Simulation summary

RPBE//r2SCAN+rVV10 gives the reaction InCl3(g) → InCl2* + Cl* (dissociative adsorption; the two halves go to neighbouring atoms of two dimers in one row) at whichever two nearby dimer atoms give the lowest path (bare Si and bare Si) on clean Si(001)-(2×1) surface (in-plane supercell area 2.36 nm²) (remark: r2SCAN+rVV10 missed its lab check on barriers; a barrierless path may exist; a higher saddle may lie on the way; a lower path may exist; a spin crossing wasn't calculated; a state with two lone dangling bonds may have a lower, spin-polarized form; other bonds change too; the path was followed in a higher electronic state; the saddle covers only a later part of the step; the saddle may be that of another motion) an energy barrier measured from the start of the path of -0.03 eV, an apparent barrier referenced to separated reactants of -2.08 eV and a reverse barrier of 0.33 eV.
HSE06-D3(BJ)//r2SCAN+rVV10 gives the etch step (*O)3Si(OH) + COF2(g) → (*O)3SiF + COF(OH)(g) (COF2 replacing OH) on α-cristobalite SiO2(101) with 4.9 single silanols per nm² (1.63 nm² cell) (remark: r2SCAN+rVV10 missed its lab check on barriers) a barrier height measured from the adsorbed state of 1.27 eV, an energy of the TS referenced to the separated reactants of 0.88 eV and an activation energy of the reverse reaction, measured from the adsorbed products of 2.30 eV.
r2SCAN+rVV10 gives the reaction Ge-H* + Hf(NMe2)4 → Ge-NMe2* + HfH(NMe2)3 (ligand's swap with surface hydrogen) on Ge(100) (2×1) surface with two H per dimer, one on each dimer atom (in-plane supercell area 1.28 nm²) (remark: not checked against measurements; a lower path may exist) a ΔE‡ (from the adsorbed state) of 0.95 eV, an apparent barrier referenced to separated reactants of 0.26 eV, a reverse reaction barrier relative to the adsorbed product state of 0.18 eV and an Ea,overall incl. desorption (largest energy increase from any state to a later one) of 1.58 eV.
rev-vdW-DF2//r2SCAN+rVV10 gives the reaction Mo(CO)6 → Mo(CO)5* + CO (neutral ligand's displacement) on β-Si3N4(0001) bearing 6.0 NH2 groups and 6.0 NH groups per nm² (in-plane supercell area 1.50 nm²) (remark: not checked against measurements) a ΔE‡ (from the adsorbed state) of 1.40 eV, an apparent barrier referenced to separated reactants of 1.08 eV, a reverse reaction barrier relative to the adsorbed product state of 0.76 eV and an Ea,overall incl. desorption (largest energy increase from any state to a later one) of 1.40 eV.